| Formula | Space group | Case | Method | Remark | Anisotropic component (A∥ − A_iso)/2 of the ⁹¹Zr hyperfine tensor [MHz] |
|---|---|---|---|---|---|
| monoclinic ZrO2 | P21/c | C on O's site next to Ca on Zr's site, charge -1, spin 1/2, on the O site with 3 Zr at a mean 2.09 Å, about C1 symmetry, nucleus: Zr with 7 O at 2.05 to 2.27 Å, 3.13 Å from the atom with the most spin | PBEsol on HSE06 geometries | the isotropic part lacks core polarization | -2.46 |
| HfZrO4 | Pc | Mg on Hf's site next to interstitial H, polar orthorhombic phase, Hf and Zr in alternate (001) planes, charge 0, spin 1/2, about C1 symmetry, nucleus: Zr with 7 O at 2.02 to 2.28 Å, 2.27 Å from the atom with the most spin | r2SCAN on HSE06 geometries | this charge is never the stable one; the isotropic part lacks core polarization; in a test radical the isotropic part was over 25% off the all-electron value | 0.28 |
| ZrSiO4 | I4_1/amd | substitutional P on the Si site, charge 0, spin 1/2, about Cs symmetry, nucleus: Zr with 8 O at 2.19 to 2.33 Å, with the most spin | r2SCAN on HSE06 geometries | hardly checked against measurements for such a metal; this charge is never the stable one; the orbital term is left out, and may be large; the isotropic part lacks core polarization; in a test radical the isotropic part was over 25% off the all-electron value | 20.9 |